DFT results

SrCaBe2O4 (space group Pc) | r2SCAN+rVV10 | calculated least direct gap: 5.43 eV
Sr7W5O22 (space group P-1, triclinic) | HSE06 | calculated least direct gap: 4.17 eV | calculated band gap with spin-orbit coupling: 4.14 eV | density: 5.83 g/cm³ | energy above competing phases: 41 meV/atom